MACE-MPA-0 (machine-learned potential) gives TiNi3Si8 in R-3m an elastic modulus C$_{44}$ of 63.06 GPa and a Poisson's ratio (Voigt–Reuss–Hill average) of 0.328.

r2SCAN meta-GGA predicts that a neutral Se vacancy defect ($\mathrm{Vac_{Se}}$) (next to 3 Mn) in SrCuMnSe$_3$ in P2$_1$/m (24-atom cell, μ$_i$ = μ$_i$(pure element)) has a defect formation enthalpy ΔH$_f$ of 1.15 eV.

r2SCAN+rVV10 gives a substitutional Os impurity at the Fe site ($\mathrm{Os_{Fe}}$) (site 2 of 3) in Ti$_2$Fe$_3$Ge$_2$ in R3m (1-in-12 replacement) (remark: doubtful) an electronic DOS in a window of about ±0.4 eV centered on the Fermi energy of 0.573 states/eV per atom, a spin polarisation in the vicinity of the Fermi level of -26.97 %, a total spin moment m$_s$ of the cell of 7.516 Bohr magnetons and a largest atomic spin magnetic moment of 2.255 Bohr magnetons.

HSE12 gives a two-dimensional structure of BiSF in P3m1 (layer count 1) (remark: doubtful) an ionisation energy of 7.84 eV.

DFT (PBEsol) gives a neutral Cu-on-Ni antisite defect ($\mathrm{Cu_{Ni}}$) in CoNiCu$_2$ in R3m (36-atom cell, μ$_i$ = μ$_i$(pure element)) a defect formation enthalpy ΔH$_f$ of 0.20 eV.

HISS predicts that a (001)-oriented Ti$_6$Ru$_5$Ir surface in Immm (d$_{slab}$ = 19.4 Å) has an electronic DOS in a window of about ±0.2 eV centered on the Fermi energy of 0.351 states/eV per atom.

HSE06 hybrid DFT predicts that Ni$_3$PtO$_8$ in P$\bar{3}$m1 (remark: doubtful) has a hole conductivity effective mass (directional harmonic mean) of 1.816 m_0.

PBEsol+DMFT gives GeTiTe$_3$ in R$\bar{3}$ a computed band gap of 0.00 eV.

DFT (PBEsol) gives a (001)-oriented Ta$_2$WMo$_6$ surface in C2/m (d$_{slab}$ = 9.8 Å) a workfunction of 3.82 eV.

HSE06 hybrid DFT predicts that the (10-10) surface of Ti3TaSn2 in P-3m1 (8.1 Å film) (remark: doubtful: it includes the strain energy of another functional's geometry) has an E$_{surf}$ of 1.86 J/m2.

DFT-LDA predicts that InAl$_7$P$_2$As$_6$ in Pm has a computed largest gap near E$_F$ of 1.299 eV and a computed HOMO-LUMO gap of 1.299 eV.

GAM predicts that a neutral Ga-on-Sc antisite defect ($\mathrm{Ga_{Sc}}$) in YScGa in P4/nmm (periodic cell with 24 atoms) has an electronic DOS in a window of about ±0.4 eV centered on the Fermi energy of 1.237 states/eV per atom.